bare Si(100), with buckled dimers (p(2×2)), band of the antisymmetric deformation of CH3 bonded to N (4 modes per cell) at the reacting site after the step SiMe3(NMe2) → SiMe3* + NMe2*, 1.2 nm² cell by GGA-PBEsol (remark: the product may have lower forms) -> intensity-weighted mean harmonic frequency 1404 cm^-1
a-SiO2 surface at a coverage of 4.1 OH/nm², band of the Si-O stretch of OH bonded to Si (mixed with the motion of the slab's own bonds; the higher in wavenumber of 2 such; one mode per cell) at the reacting site before the step O-H* + SiH2I2 → O-SiH2I* + HI, cell area 1.5 nm² by GGA-PBEsol (remark: such values missed their lab check in r2SCAN+rVV10; one small patch, and a learned potential made the glass) -> band position (harmonic approximation) 944 cm^-1